When a Ta-for-vanadium substitution in AlB2-type vanadium diboride (substitution level 1/8) is calculated with DFT (LDA) (remark: doubtful: it includes the strain energy of another functional's geometry), the substitution energy is 0.51 eV.
When a Ga-for-vanadium substitution in NbVO$_5$ [Pnma, orthorhombic] (substitution level 1/4) is calculated with hybrid DFT (HSE06) (remark: doubtful), the calculated widest gap near the Fermi level is 1.971 eV and the net spin moment of the cell is 2 μB.
We ran GW (G0W0 from r2SCAN) on strontium dioxide (SrO$_2$) [Immm, orthorhombic] and found that its calculated band gap is 5.11 eV.
We ran r2SCAN+rVV10+SOC on a Sb-for-Bi substitution in CaScBi$_2$ [R$\bar{3}$m, rhombohedral] (substitution level 1/14) (remark: doubtful: it includes the strain energy of another functional's geometry) and found that its substitution energy is -0.40 eV.
We ran WC on a neutral F vacancy (site 3 of 3) in CuZnF5 [C2/c] (28-atom cell) (remark: not the ground state; doubtful: the moment doesn't fit the electron count, so bands are partly filled on this k-mesh) and found that its net spin moment of the cell is 5.543 μB and its largest spin moment on one atom is 0.965 μB.
When Co$_2$AgSn$_4$ [R$\bar{3}$m, rhombohedral] is calculated with HISS, the density of states within about 0.2 eV of the Fermi level is 0.364 states/eV per atom.
When the (010) surface of MgZn3SSe3 [Cm] (4.0 Å film) is calculated with DFT (LDA), the ionization energy is 6.40 eV.
We ran PBEsol+DMFT on CuBC4N4 [P-43m] and found that its largest lasting moment of a d shell in the paramagnet is 0.002 μB and its largest instantaneous moment of a d shell is 0.322 μB.
We ran hybrid DFT (HSE06) on PtAuAgZn [P4mm] and found that its calculated band gap is 0.00 eV.
We ran PET-OMat-S (machine-learned potential) on the (110) surface of VMo3 [Fm-3m] (4.4 Å film) and found that its surface energy is 2.69 J/m².
We ran hybrid DFT (HSE06) on Co2ZrGe2 [I4/mmm] and found that its calculated band gap is 0.00 eV.
When Ag$_8$In$_2$Sn [C2/m, monoclinic] is calculated with PET-MAD-S 1.6 (machine-learned potential), the bulk modulus is 72 GPa.
When a neutral Ta-on-Mo antisite in Ta2Mo [P-3m1] (36-atom cell) is calculated with TASK, the density of states within about 0.4 eV of the Fermi level is 0.905 states/eV per atom.
We ran SevenNet-0 (machine-learned potential) on the Ca$_2$Ni$_2$Ga$_3$(100) surface [C2/m, monoclinic] (13.4 Å thick) and found that its surface energy is 0.71 J/m².
We ran DFT (r2SCAN) on Sr$_2$SiF$_8$ [C2/m, monoclinic] and found that its formation energy is -3.89 eV per atom.
When Al substituting for Fe (site 2 of 2) in MnFe6Ge [P-6m2] (1 in 18) is calculated with hybrid DFT (HSE06) (remark: doubtful: the cell isn't fully relaxed), the density of states within about 0.4 eV of the Fermi level is 0.337 states/eV per atom, the spin polarisation near the Fermi level is -35.06 %, the net spin moment of the cell is 62.15 μB and the largest spin moment on one atom is 4.068 μB.